Simulation summary

Calculations on tetragonal Ba1 Cu4 O4 (P4/nbm, #125) with r²SCAN+U yield a site-resolved magnetic moment (O) of 0.15 μB.